Computed values

[PBEsol on r2SCAN+rVV10 geometries] unsupported 6-cation-layer (001) slab cleaved from ferroelectric o-Hf0.5Zr0.5O2 (Pca21), polar along c, Hf and Zr alternating plane by plane, 1×2 supercell, 2 OH⁻ added to the positive end and 2 H⁺ added to the negative end of the polarization, 2 In replacing Hf and 1 missing O per 53 Å² cell, dopants placed in the outermost cation layer at the negative end (remark: the same calculation in r2SCAN+rVV10 missed its lab check; includes a lasting rearrangement of the host; includes a rearrangement of a face with the dopants in the middle): segregation energy from the film's middle (negative if favorable) = -0.431 eV per In